When the reaction Ti(CH3CH(CH3)O)4* + H* → Ti(CH3CH(CH3)O)3* + CH3CH(CH3)OH* on Si-terminated C54-TiSi2(111) precovered with 13.2 H per nm² (1.82 nm² cell) is calculated with harmonic transition-state theory on RPBE//rev-vdW-DF2 (remark: the surface itself rearranges; the layer rearranges into a lower form than its reference; the layer has a lower arrangement that the search missed; the layer rearranges into a higher form than its reference, and a lower one may exist; the search may have missed a lower arrangement of the layer; may include a further rebuilding of the surface; the barrier may be too low, as DFT didn't follow the whole path; may be too fast, as any rise to the separated fragments isn't counted), the log10 of the forward rate constant in s⁻¹ (200 °C, per site at unit coverages) is -5.4, the log10 of the forward rate constant in s⁻¹ (300 °C, per site at unit coverages) is -2.1 and the log10 of the forward rate constant in s⁻¹ (400 °C, per site at unit coverages) is 0.2.
When H–N bond cleavage in adsorbed NH on Ir(100), leaving H* and N* is calculated with harmonic transition-state theory on optB88-vdW//rev-vdW-DF2 (remark: the same calculation in rev-vdW-DF2 missed its lab check on barriers), the log10 of the forward rate constant in s⁻¹ (200 °C) is 2.7, the log10 of the forward rate constant in s⁻¹ (300 °C) is 4.5, the log10 of the forward rate constant in s⁻¹ (400 °C) is 5.8 and the log10 of the backward rate constant in s⁻¹ (300 °C, per site at unit coverages) is 5.6.
When the reaction NiCp(NO)* → Ni(cyclo[CCHCHCHCH])(NO)* + H* on Si-terminated NiSi2(111) precovered with 15.6 Ni per nm² (1.15 nm² cell) is calculated with harmonic transition-state theory on rev-vdW-DF2 (remark: this method missed its lab check on clean surfaces' barriers; may be too fast, as any rise to the separated fragments isn't counted), the log10 of the forward rate constant in s⁻¹ (200 °C) is 6.8, the log10 of the forward rate constant in s⁻¹ (300 °C) is 8.0, the log10 of the forward rate constant in s⁻¹ (400 °C) is 8.8 and the log10 of the reaction probability per collision from the gas (300 °C) is 0.0.
We ran harmonic transition-state theory on optB88-vdW//rev-vdW-DF2 on the reaction CH2CCH* → CHCCH* + H* on Al/Ru-terminated RuAl(110) (remark: the same calculation in rev-vdW-DF2 missed its lab check on barriers) and found that its log10 of the forward rate constant in s⁻¹ (200 °C) is 5.9, its log10 of the forward rate constant in s⁻¹ (300 °C) is 7.1, its log10 of the forward rate constant in s⁻¹ (400 °C) is 8.0 and its log10 of the backward rate constant in s⁻¹ (300 °C, per site at unit coverages) is 8.1.
When the reaction SiH2SiH2* → 2 SiH2* on Sc/Si-terminated ScSi(010) (axes c < a < b) is calculated with harmonic transition-state theory on optB88-vdW//rev-vdW-DF2 (remark: the same calculation in rev-vdW-DF2 missed its lab check on barriers), the log10 of the forward rate constant in s⁻¹ (200 °C) is 5.0, the log10 of the forward rate constant in s⁻¹ (300 °C) is 6.4, the log10 of the forward rate constant in s⁻¹ (400 °C) is 7.4 and the log10 of the backward rate constant in s⁻¹ (300 °C, per site at unit coverages) is 7.0.
We ran harmonic transition-state theory on RPBE//rev-vdW-DF2 on the reaction Ru(acac)3* → Ru(acac)2* + acac* on Ru(10-15) precovered with 10.6 B per nm² (1.69 nm² cell, acac: acetylacetonate) (remark: the surface itself rearranges; the program warned about an electronic state; the search may have missed a lower arrangement of the layer; DFT didn't follow the whole path; may be too fast, as any rise to the separated fragments isn't counted) and found that its log10 of the forward rate constant in s⁻¹ (200 °C) is 5.3, its log10 of the forward rate constant in s⁻¹ (300 °C) is 6.8 and its log10 of the forward rate constant in s⁻¹ (400 °C) is 7.9.
We ran harmonic transition-state theory on RPBE//rev-vdW-DF2 on the reaction CHCCHCHO* + O* → CHCCHCO* + OH* on Rh(100) and found that its log10 of the forward rate constant in s⁻¹ (200 °C, per site at unit coverages) is 0.4, its log10 of the forward rate constant in s⁻¹ (300 °C, per site at unit coverages) is 2.6, its log10 of the forward rate constant in s⁻¹ (400 °C, per site at unit coverages) is 4.2 and its log10 of the backward rate constant in s⁻¹ (300 °C, per site at unit coverages) is -0.9.
We ran harmonic transition-state theory on r2SCAN+rVV10//rev-vdW-DF2 on SiH4* → SiH3* + H* on Si-terminated Mo3Si(110) with 17.7 Si/nm² preadsorbed (1.35 nm² surface supercell) (remark: the same calculation in rev-vdW-DF2 missed its lab check on clean surfaces' barriers; the saddle has no imaginary mode on a rigid slab; the search may have missed a lower arrangement of the layer) and found that its log10 of the forward rate constant in s⁻¹ (200 °C) is 2.9, its log10 of the forward rate constant in s⁻¹ (300 °C) is 4.2, its log10 of the forward rate constant in s⁻¹ (400 °C) is 5.2 and its log10 of the reaction probability per collision from the gas (300 °C) is -7.0.
We ran harmonic transition-state theory on optB88-vdW//rev-vdW-DF2 on the reaction SiH3CH3* → CH3* + SiH3* on Ni/Si-terminated NiSi(111) precovered with 1.9 dmap per nm² (1.54 nm² cell, dmap: 1-dimethylamino-2-propoxide) (remark: the same calculation in rev-vdW-DF2 missed its lab check on clean surfaces' barriers; an adsorbed state may be short-lived; the layer has a lower arrangement that the search missed; a lower path, on which other bonds change too, may exist) and found that its log10 of the forward rate constant in s⁻¹ (200 °C) is -8.5, its log10 of the forward rate constant in s⁻¹ (300 °C) is -5.0 and its log10 of the forward rate constant in s⁻¹ (400 °C) is -2.6.
When the decomposition of chemisorbed or physisorbed SiH3Cl to surface-bound SiH2Cl and H on Si/Ti-terminated Ti5Si3(0001) is calculated with harmonic transition-state theory on rev-vdW-DF2 (remark: this method missed its lab check on barriers; the program warned about an electronic state; the saddle has no imaginary mode on a rigid slab; the barrier may be too low, as DFT didn't follow the whole path; it probably has a faster way to split), the log10 of the forward rate constant in s⁻¹ (200 °C) is 9.7, the log10 of the forward rate constant in s⁻¹ (300 °C) is 10.3, the log10 of the forward rate constant in s⁻¹ (400 °C) is 10.6 and the log10 of the backward rate constant in s⁻¹ (300 °C, per site at unit coverages) is 0.7.
When the surface reaction WCl6_ad → WCl5_ad + Cl_ad on Si-terminated WSi2(112) (tetragonal phase) in the presence of 18.5 coadsorbed W per nm² (1.24 nm² surface supercell) is calculated with harmonic transition-state theory on rev-vdW-DF2 (remark: this method missed its lab check on clean surfaces' barriers; an adsorbed state may be short-lived; it may split as it lands; the layer is metastable; only an estimate, as no saddle converged), the log10 of the forward rate constant in s⁻¹ (200 °C) is 12.0, the log10 of the forward rate constant in s⁻¹ (300 °C) is 12.1, the log10 of the forward rate constant in s⁻¹ (400 °C) is 12.1 and the log10 of the backward rate constant in s⁻¹ (300 °C, per site at unit coverages) is -29.3.
When the reaction Ta(NH3)F5* → TaF5* + NH3* on N-terminated ε-TaN(10-11) is calculated with harmonic transition-state theory on rev-vdW-DF2 (remark: this method missed its lab check on barriers), the log10 of the forward rate constant in s⁻¹ (200 °C) is 6.0, the log10 of the forward rate constant in s⁻¹ (300 °C) is 7.5, the log10 of the forward rate constant in s⁻¹ (400 °C) is 8.6 and the log10 of the backward rate constant in s⁻¹ (300 °C, per site at unit coverages) is 2.5.